Simulation summary

Task: estimate the r2SCAN+rVV10 result for a loss peak (mostly the Si-H stretch of SiH bonded to three Si) in the infrared difference spectrum (after less before, reacting groups only, field normal to the surface, 20 cm-1 line width) of the step Br* + H* → HBr(g) (at two bonded surface atoms (Ge-Br and Ge-H)) on otherwise H-terminated Si(110) (1.3 nm² cell) (remark: not checked against measurements; the product may have lower forms).
Answer: equivalent single-line IR intensity of the bleach (peak-height basis, per cell) 11 km/mol

Task: estimate the r2SCAN+rVV10 result for a loss peak (mostly the C-H stretch of CH bonded to two C and Ru) in the infrared difference spectrum (after less before, reacting groups only, field normal to the surface, 20 cm-1 line width) of the step O-H* + O-Ru(EtCp)* → (O)2Ru* + EtCpH (earlier: Ru(EtCp)(dmpd) binds at O-H and loses dmpd as Hdmpd; dmpd = 2,4-dimethylpentadienyl) on a-SiO₂ with 4.1 surface OH sites per nm² (1.5 nm² cell) (remark: not checked against measurements; one small patch, and a learned potential made the glass; the product may have lower forms).
Answer: equivalent single-line IR intensity of the bleach (peak-height basis, per cell) 3.2 km/mol

Task: estimate the r2SCAN+rVV10 result for a loss peak (mostly the O-C stretch of CH3 bonded to O) in the infrared difference spectrum (after less before, reacting groups only, field normal to the surface, 20 cm-1 line width) of the step OMe* → O* + CH3* (earlier: OMe is adsorbed alone) on clean Rh(111) surface (1.0 nm² cell) (remark: not checked against measurements; the product may have lower forms).
Answer: equivalent single-line IR intensity of the bleach (peak-height basis, per cell) 57 km/mol

Task: estimate the r2SCAN+rVV10 result for a loss peak (mostly the symmetric C-H stretch of CH3 bonded to Ga) in the infrared difference spectrum (after less before, reacting groups only, field normal to the surface, 20 cm-1 line width) of the step O-GaMe2* + H2O → O-GaMe(OH)* + CH4 (earlier: GaMe3 binds at O-H and loses Me as CH4) on a-InGaZnO₄ with 6.9 surface OH sites per nm² (1.2 nm² cell) (remark: not checked against measurements; one small patch, and a learned potential made the glass; the product may have lower forms).
Answer: equivalent single-line IR intensity of the bleach (peak-height basis, per cell) 3.3 km/mol